{"formula": "ZnBeTe2", "sg": "Pmn21", "case": "interstitial Te", "xc": "r2SCAN+rVV10 with HSE06 band edges", "unpaired electrons (charge 0)": 0.00, "unpaired electrons (charge -1)": 1, "unpaired electrons (charge -2)": 0.00}
{"formula": "Ba5Sb5As2", "sg": "C2/m", "case": "neutral Sb vacancy, site 4i at 0.06 0 0.31, Sb-rich", "xc": "r2SCAN+rVV10", "remark": "ends as As on Sb's site beside a vacancy of As", "defect formation energy [eV]": 0.08}
{"formula": "eta-Zr4Pd2O", "case": "(111) face, Zr3O-terminated, with Pd beneath and, on the other side, Pd-terminated, with 3 Zr beneath", "xc": "r²SCAN", "mean surface energy [J/m²]": 1.85, "mean tensile surface stress averaged over directions [N/m]": 1.6}
{"formula": "cubic MgZr3N", "sg": "Pm-3m, #221", "case": "(111) face, terminated by a half-occupied layer of N, with MgZr3 beneath", "xc": "r²SCAN", "tensile surface stress averaged over directions [N/m]": 0.2}